DFT results

Q: What does DFT-PBEsol give for Ga replacing Zn (site 1 of 2) in magnesium zinc oxide (MgZn$_3$O$_4$) [I$\bar{4}$2m] (1 out of 12)?
A: The lattice parameter a is 4.564 Å, the c-axis length is 9.124 Å, the average distance from the impurity site to the 4 nearest atoms is 1.892 Å and the per-atom volume change ΔV/V$_0$ is 0.746 %.

Q: What does DFT (LDA) give for the (001) surface of MgAl [Fd-3m] (4.2 Å film) (remark: doubtful: it includes the strain energy of another functional's geometry)?
A: The γ$_{surf}$ is 0.99 J m-2.

Task: estimate the DFT (LDA) result for In replacing Cd in magnesium cadmium zinc oxide (MgCdZn$_2$O$_4$) [Pmm2] (1-in-4 doping, with -3% equibiaxial strain parallel to (100), a {100} plane of the underlying tetragonal lattice).
Answer: ΔE$_{sub}$ -0.63 eV

Q: What does HSE06@PBE give for a neutral vacancy on the selenium sublattice (site 2 of 6) in ordered InTe0.125S0.125Se0.75 [Cm, monoclinic] (32-atom cell)?
A: The theoretical largest energy gap near the Fermi level is 0.655 eV and the theoretical energy gap between occupied and unoccupied states is 0.655 eV.